Formula  System  Theory  Remark  Δφ_Bn on switching P from pointing toward the electrode to pointing away from it [eV]
ferroelectric Pca2_1 Hf0.5Zr0.5O2(001) film sandwiched between Mo(110) electrodes under short-circuit conditions  8 cation planes thick, ordered alloy, bcc Mo strained to fit the film, abrupt single-domain model, polarization counted from cubic fluorite, with 1/2 O removed and 1/2 N added for each outermost cation at its top interface, at the top electrode  PBEsol with a finer k-mesh on r²SCAN+rVV10 geometries  the same calculation in r2SCAN+rVV10 missed its lab check; includes any change in the interface's bonding  -0.02